First-principles data

| Formula | Space group | Method | Remark | Enthalpy of mixing ΔH_mix from the I4/mmm end members Rb₂CdCl₂Br₂ and K₂CdCl₂Br₂ [meV per atom] |
|---|---|---|---|---|
| K₃RbCd₂Cl₄Br₄ | Amm2 | HSEsol | doubtful: it includes the strain energy of another functional's geometry | 0.635 |